Simulation summary

Crystal; Case; Functional; Remark; Substitution energy [eV]
kesterite Cu2ZnSnSe4; point defect P_Sn, 1 in 4; LDA; doubtful: it includes the strain energy of another functional's geometry; 1.6